DFT results

With LDA, we obtain for hexagonal CoVTe4 [P-6m2, hexagonal] a density of electronic states g(E) within roughly 0.4 eV on either side of the Fermi level of 0.759 states/eV per atom, a spin polarization ratio near the Fermi energy of -11.85 % and a maximum local spin moment of 0.820 μB.
Calculations on a 2D sheet of monoclinic BiSb5Se3Te6 [Cm, monoclinic] (1 layer) with PBE+D3(BJ) yield an ionization potential of 4.97 eV.